Simulation summary

At the r²SCAN shifted to the HSE06 gap level, AuCuF8Rb2 (space group Immm, No. 71) shows a long-wavelength index of refraction of 1.61, an optical dielectric constant of 2.61, a real part of the complex refractive index at 589 nm of 1.65, a birefringence in the long-wavelength limit of 0.249, a Δn(589 nm) of 0.282 and an Abbe value of 21.